Formula; Space group; Theory; Result; experiment
tetragonal LaOBr; P4/nmm, #129; DFT (r2SCAN); "ρ_calc 5.95 g/cm^3; ΔE vs. competing phases -161 meV per atom; energy of cohesion 6.00 eV atom⁻¹"; density 6.11 g/cm³ (PbFCl type, X-ray density from lattice constants, X-ray diffraction)
monoclinic MnBi2O3F3; Pc, #7; r2SCAN+rVV10; ρ_calc 8.01 g/cm^3; -